DFT results

LiP$_{3}$ (P2$_{1}$/m, No. 11) by r2SCAN+rVV10 → magnetic moment 0.00 μ_B/atom